Calculations on one NH3 molecule in non-crystalline Si₄O₅N₂ (transition-state structure in a ring of 7 Si, 3 N and 4 O atoms at the bottleneck of a single cell, with a closest contact of 1.94 Å (H–O), centered 2.03 Å from the nearest atom in the unperturbed amorphous network) with r2SCAN+rVV10 (remark: a learned potential made the glass; a lower path may be missing) yield a highest harmonic frequency of the guest (host atoms fixed) of 3760 cm⁻¹, a 2nd highest harmonic vibrational wavenumber of the guest in the rigid glass of 3680 cm⁻¹, a 3rd highest harmonic normal-mode frequency of the gas species with the glass network fixed of 3500 cm⁻¹, a 4th highest harmonic frequency of the guest (host atoms fixed) of 1610 cm⁻¹, a 5th highest harmonic frequency of the guest (host atoms fixed) of 1530 cm⁻¹ and a 6th highest harmonic frequency of the guest (host atoms fixed) of 820 cm⁻¹.
With r2SCAN+rVV10, we obtain for one CO molecule in hydrogenated amorphous silicon carbonitride (SiCN:H) with 39% H (modelled as Si36N22C28H54) (at one cell's bottleneck, centred 2.1 Å from the nearest atom of the undisturbed glass, closest contact O to H 2.32 Å, at the transition state) (remark: the glass is a bond-switching model; for the intact gas, which may also react with the glass) a highest harmonic frequency of the guest (host atoms fixed) of 2150 cm⁻¹, a 2nd highest harmonic vibrational wavenumber of the guest in the rigid glass of 210 cm⁻¹, a 3rd highest harmonic normal-mode frequency of the gas species with the glass network fixed of 150 cm⁻¹, a 4th highest harmonic frequency of the guest (host atoms fixed) of 130 cm⁻¹ and a 5th highest harmonic frequency of the guest (host atoms fixed) of 70 cm⁻¹.
With r2SCAN+rVV10, we obtain for one Kr atom in BPSG (Si₂₈B₆P₄O₇₅ model, Si:B:P = 14:3:2) (at one cell's bottleneck, in a ring of 7 Si, 1 B and 8 O atoms, centred 1.66 Å from the nearest atom of the undisturbed glass, closest contact Kr to B 2.58 Å, at the transition state) (remark: the glass is a bond-switching model) a highest harmonic frequency of the guest (host atoms fixed) of 200 cm⁻¹ and a 2nd highest harmonic vibrational wavenumber of the guest in the rigid glass of 90 cm⁻¹.
With r2SCAN+rVV10, we obtain for one Ne atom in non-crystalline SiO₂ (saddle point at a single cell's diffusion bottleneck, in an Si7O7 ring, centered 2.26 Å from the closest atom of the guest-free glass, closest contact d(Ne–O) = 2.43 Å) (remark: a learned potential made the glass) a highest harmonic frequency of the guest (host atoms fixed) of 240 cm⁻¹ and a 2nd highest harmonic vibrational wavenumber of the guest in the rigid glass of 180 cm⁻¹.
Calculations on one NH3 molecule in CH₂-bridged OSG (SiCOH) with CH₂ at 25% of the bridging sites (modeled as Si₃₂C₁₆O₄₈H₃₂) (transition-state geometry, bottleneck of one supercell, Si8C3O5 ring, centered 2.3 Å from the nearest atom of the pristine host, shortest guest–host distance 1.88 Å for H···H) with r2SCAN+rVV10 (remark: the glass is a bond-switching model) yield a highest harmonic frequency of the guest (host atoms fixed) of 3650 cm⁻¹, a 2nd highest harmonic vibrational wavenumber of the guest in the rigid glass of 3590 cm⁻¹, a 3rd highest harmonic normal-mode frequency of the gas species with the glass network fixed of 3470 cm⁻¹, a 4th highest harmonic frequency of the guest (host atoms fixed) of 1650 cm⁻¹, a 5th highest harmonic frequency of the guest (host atoms fixed) of 1620 cm⁻¹ and a 6th highest harmonic frequency of the guest (host atoms fixed) of 1010 cm⁻¹.
With r2SCAN+rVV10, we obtain for one H2O molecule in methyl-terminated OSG (SiCOH) with Me/Si = 1.0 (Si₂₂C₂₂O₃₃H₆₆ cell) (at the saddle point for passage through one cell's bottleneck, whose centre lies 1.9 Å from the closest atom of the undistorted glass network, closest approach 1.97 Å between H and H) (remark: the glass is a bond-switching model; a lower path may be missing) a highest harmonic frequency of the guest (host atoms fixed) of 3840 cm⁻¹, a 2nd highest harmonic vibrational wavenumber of the guest in the rigid glass of 3740 cm⁻¹, a 3rd highest harmonic normal-mode frequency of the gas species with the glass network fixed of 1610 cm⁻¹, a 4th highest harmonic frequency of the guest (host atoms fixed) of 350 cm⁻¹, a 5th highest harmonic frequency of the guest (host atoms fixed) of 250 cm⁻¹ and a 6th highest harmonic frequency of the guest (host atoms fixed) of 220 cm⁻¹.
Calculations on one CH4 molecule in methylated silica glass (SiCOH) with three Si atoms for every two methyl groups (simulation cell Si₂₇C₁₈O₄₅H₅₄) (lowest-energy interstitial site of one cell, centre 1.04 Å from the nearest pristine host atom, shortest nonbonded contact H···H 2.46 Å, static configuration) with r2SCAN+rVV10 (remark: the glass is a bond-switching model) yield a 13th highest harmonic frequency of the guest (host atoms fixed) of 140 cm⁻¹, a 14th highest harmonic frequency of the guest (host atoms fixed) of 100 cm⁻¹ and a 15th highest harmonic frequency of the guest (host atoms fixed) of 80 cm⁻¹.
With r2SCAN+rVV10, we obtain for one He atom in non-crystalline Ga₂O₃ (static, min.-energy site, 1 cell, d(center–nearest atom) = 2.3 Å in pristine glass, min. contact d(He···O) = 2.38 Å) (remark: a learned potential made the glass) a highest harmonic frequency of the guest (host atoms fixed) of 410 cm⁻¹, a 2nd highest harmonic vibrational wavenumber of the guest in the rigid glass of 270 cm⁻¹ and a 3rd highest harmonic normal-mode frequency of the gas species with the glass network fixed of 180 cm⁻¹.
Calculations on one HF molecule in a-C:H with 36 at.% H (modeled as C₉₆H₅₄) (static, min.-energy site, 1 cell, d(center–nearest atom) = 2.38 Å in pristine glass, min. contact d(H···C) = 2.12 Å) with r2SCAN+rVV10 (remark: the glass is a bond-switching model) yield a highest harmonic frequency of the guest (host atoms fixed) of 3400 cm⁻¹, a 2nd highest harmonic vibrational wavenumber of the guest in the rigid glass of 700 cm⁻¹, a 3rd highest harmonic normal-mode frequency of the gas species with the glass network fixed of 500 cm⁻¹, a 4th highest harmonic frequency of the guest (host atoms fixed) of 150 cm⁻¹, a 5th highest harmonic frequency of the guest (host atoms fixed) of 130 cm⁻¹ and a 6th highest harmonic frequency of the guest (host atoms fixed) of 70 cm⁻¹.
With r2SCAN+rVV10, we obtain for one CH4 molecule in amorphous silicon oxycarbide with 9% C and no H (modelled as Si42C10O64) (at one cell's bottleneck, in a ring of 7 Si and 7 O atoms, centred 2.31 Å from the nearest atom of the undisturbed glass, closest contact H to O 2.12 Å, at the transition state) (remark: the glass is a bond-switching model) a 7th highest harmonic frequency of the guest (host atoms fixed) of 1360 cm⁻¹, a 8th highest harmonic frequency of the guest (host atoms fixed) of 1350 cm⁻¹, a 9th highest harmonic frequency of the guest (host atoms fixed) of 1330 cm⁻¹, a 10th highest harmonic frequency of the guest (host atoms fixed) of 510 cm⁻¹, a 11th highest harmonic frequency of the guest (host atoms fixed) of 460 cm⁻¹ and a 12th highest harmonic frequency of the guest (host atoms fixed) of 430 cm⁻¹.
Calculations on one Ne atom in non-crystalline Si₂N₂O (transition-state structure in a ring of 5 Si, 4 N and 1 O atoms at the bottleneck of a single cell, with a closest contact of 2.12 Å (Ne–O), centered 1.61 Å from the nearest atom in the unperturbed amorphous network) with r2SCAN+rVV10 (remark: a learned potential made the glass) yield a highest harmonic frequency of the guest (host atoms fixed) of 510 cm⁻¹ and a 2nd highest harmonic vibrational wavenumber of the guest in the rigid glass of 300 cm⁻¹.
With r2SCAN+rVV10, we obtain for one HF molecule in methyl-terminated OSG (SiCOH) with Me/Si ≈ 0.33 (Si₃₀C₁₀O₅₅H₃₀ cell) (transition-state structure in one cell's limiting constriction, whose centre lies 1.54 Å from the nearest atom of the undistorted network, shortest contact 2.21 Å from guest H to host O) (remark: the glass is a bond-switching model) a highest harmonic frequency of the guest (host atoms fixed) of 3930 cm⁻¹, a 2nd highest harmonic vibrational wavenumber of the guest in the rigid glass of 470 cm⁻¹, a 3rd highest harmonic normal-mode frequency of the gas species with the glass network fixed of 240 cm⁻¹, a 4th highest harmonic frequency of the guest (host atoms fixed) of 140 cm⁻¹ and a 5th highest harmonic frequency of the guest (host atoms fixed) of 110 cm⁻¹.
Calculations on one H2 molecule in amorphous Si₄₀O₇₀ cell representing SiOₓ at x = 1.75 (static, min.-energy site, 1 cell, d(center–nearest atom) = 3.07 Å in pristine glass, min. contact d(H···O) = 2.85 Å) with r2SCAN+rVV10 (remark: the glass is a bond-switching model) yield a highest harmonic frequency of the guest (host atoms fixed) of 4350 cm⁻¹, a 2nd highest harmonic vibrational wavenumber of the guest in the rigid glass of 290 cm⁻¹, a 3rd highest harmonic normal-mode frequency of the gas species with the glass network fixed of 200 cm⁻¹, a 4th highest harmonic frequency of the guest (host atoms fixed) of 180 cm⁻¹ and a 5th highest harmonic frequency of the guest (host atoms fixed) of 120 cm⁻¹.
With r2SCAN+rVV10, we obtain for one triplet O2 molecule in amorphous SiOCN containing 11 atomic percent hydrogen (modeled as Si₄₀O₄₀N₁₈C₁₀H₁₄) (static, min.-energy site, 1 cell, d(center–nearest atom) = 2.92 Å in pristine glass, min. contact d(O···H) = 2.56 Å) (remark: the glass is a bond-switching model; the search can miss sites where the gas takes an electron or reacts) a highest harmonic frequency of the guest (host atoms fixed) of 1630 cm⁻¹, a 2nd highest harmonic vibrational wavenumber of the guest in the rigid glass of 80 cm⁻¹, a 3rd highest harmonic normal-mode frequency of the gas species with the glass network fixed of 70 cm⁻¹, a 4th highest harmonic frequency of the guest (host atoms fixed) of 60 cm⁻¹, a 5th highest harmonic frequency of the guest (host atoms fixed) of 50 cm⁻¹ and a 6th highest harmonic frequency of the guest (host atoms fixed) of 40 cm⁻¹.
With r2SCAN+rVV10, we obtain for one H2O molecule in non-crystalline Al₂SiO₅ (transition-state structure in a ring of 3 Al, 4 Si and 7 O atoms at the bottleneck of a single cell, with a closest contact of 1.71 Å (H–O), centered 1.45 Å from the nearest atom in the unperturbed amorphous network) (remark: a learned potential made the glass; for the intact gas, which may also react with the glass) a highest harmonic frequency of the guest (host atoms fixed) of 3500 cm⁻¹, a 2nd highest harmonic vibrational wavenumber of the guest in the rigid glass of 3400 cm⁻¹, a 3rd highest harmonic normal-mode frequency of the gas species with the glass network fixed of 1640 cm⁻¹, a 4th highest harmonic frequency of the guest (host atoms fixed) of 860 cm⁻¹, a 5th highest harmonic frequency of the guest (host atoms fixed) of 810 cm⁻¹ and a 6th highest harmonic frequency of the guest (host atoms fixed) of 580 cm⁻¹.
Calculations on one H2O molecule in hydrogenated amorphous silicon carbonitride (SiCN:H) with 21% H (modelled as Si46N32C26H28) (at one cell's bottleneck, in a ring of 9 Si, 4 C and 5 N atoms, centred 1.42 Å from the nearest atom of the undisturbed glass, closest contact H to H 1.71 Å, at the transition state) with r2SCAN+rVV10 (remark: the glass is a bond-switching model; for the intact gas, which may also react with the glass) yield a highest harmonic frequency of the guest (host atoms fixed) of 3820 cm⁻¹, a 2nd highest harmonic vibrational wavenumber of the guest in the rigid glass of 3710 cm⁻¹, a 3rd highest harmonic normal-mode frequency of the gas species with the glass network fixed of 1580 cm⁻¹, a 4th highest harmonic frequency of the guest (host atoms fixed) of 500 cm⁻¹, a 5th highest harmonic frequency of the guest (host atoms fixed) of 480 cm⁻¹ and a 6th highest harmonic frequency of the guest (host atoms fixed) of 370 cm⁻¹.
With r2SCAN+rVV10, we obtain for one CH4 molecule in a-SiC:H with 42 at.% H (modeled as Si₄₀C₄₄H₆₀) (at one cell's bottleneck, in a ring of 10 Si and 10 C atoms, centred 1.29 Å from the nearest atom of the undisturbed glass, closest contact H to H 1.69 Å, at the transition state) (remark: the glass is a bond-switching model) a 13th highest harmonic frequency of the guest (host atoms fixed) of 370 cm⁻¹ and a 14th highest harmonic frequency of the guest (host atoms fixed) of 290 cm⁻¹.
Calculations on one Ar atom in 7 at.% F-doped silica glass (SiOF) modeled as Si₃₆F₈O₆₈ (static, min.-energy site, 1 cell, d(center–nearest atom) = 3 Å in pristine glass, min. contact d(Ar···F) = 3.08 Å) with r2SCAN+rVV10 (remark: the glass is a bond-switching model) yield a highest harmonic frequency of the guest (host atoms fixed) of 80 cm⁻¹, a 2nd highest harmonic vibrational wavenumber of the guest in the rigid glass of 60 cm⁻¹ and a 3rd highest harmonic normal-mode frequency of the gas species with the glass network fixed of 20 cm⁻¹.
Calculations on one CH4 molecule in amorphous SiBCN with 8% H (modelled as Si28B24N54C8H10) (at one cell's lowest site, centred 2.61 Å from the nearest atom of the undisturbed glass, closest contact H to H 2.04 Å, at rest) with r2SCAN+rVV10 (remark: the glass is a bond-switching model; bonds of the glass change; for the intact gas, which may also react with the glass; counted from a lower form of the glass) yield a 13th highest harmonic frequency of the guest (host atoms fixed) of 200 cm⁻¹, a 14th highest harmonic frequency of the guest (host atoms fixed) of 190 cm⁻¹ and a 15th highest harmonic frequency of the guest (host atoms fixed) of 130 cm⁻¹.